{"compound": "Cu2 Hg1 S1 Si1 Te3", "space_group": "Cm", "method": "AM05", "remark": "doubtful: it includes the strain energy of another functional's geometry", "alloy formation enthalpy from the I-42m parent compounds Cu2HgSiTe4 and Cu2HgSiS4 [meV per atom]": 22.92}